KNaMg2F6 [Fm-3m, cubic]
functional: r2SCAN
modulus of rigidity: 50.4 GPa
Young's modulus E: 125 GPa

K2HfS3 [Cmc2_1, orthorhombic]
functional: G0W0 with the Bethe-Salpeter equation (from r2SCAN)
computed optical bandgap at the G0W0/BSE level: 3.10 eV
lowest direct exciton energy (G0W0+BSE): 3.10 eV
computed binding energy of the exciton associated with the optical gap: 0.74 eV